First-principles data

PtPd2CoSe6 (No. 148) by rVV10 (remark: doubtful: it includes the strain energy of another functional's geometry) -> mixing enthalpy with respect to R-3 CoPd3Se6 and R-3 CoPt3Se6 20.19 meV atom⁻¹
Pt2PdCoSe6 (No. 148) by rVV10 (remark: doubtful: it includes the strain energy of another functional's geometry) -> mixing enthalpy with respect to R-3 CoPd3Se6 and R-3 CoPt3Se6 -42.90 meV atom⁻¹